Computed values

WNiRhPt (space group I-4m2)
functional: r²SCAN
absorptive part of the interband relative permittivity at 0.5 eV: 35
absorptive part of the interband relative permittivity at 0.75 eV: 41
absorptive part of the interband relative permittivity at 1 eV: 32
absorptive part of the interband relative permittivity at 1.25 eV: 30
absorptive part of the interband relative permittivity at 1.5 eV: 32
absorptive part of the interband relative permittivity at 2 eV: 36

In2Pd2Mg3 (space group R-3m, rhombohedral)
functional: r²SCAN
ħω_p (intraband, unscreened): 6.30 eV
unscreened plasma energy (minimum over polarisation directions): 3.57 eV
lowest plasmon energy: 12.48 eV
−ε′/ε″ (633 nm): 0.22
total solar absorptance of an opaque surface: 32 %
daylight transmission at 10 nm thickness: 23 %

BaRu2O8 (space group C2/m)
functional: HSE
effective mass of holes m_h along the highest-mass direction: 50 m_e
DOS effective mass m*_DOS (holes): 4.6 m_e
N_v at room temperature: 2.5e+20 cm^-3

InAuPtPd (space group F-43m, cubic)
functional: r²SCAN
nearest-neighbour Pd–In distance: 2.80 angstrom
nearest-neighbour Pt–Au distance: 2.80 angstrom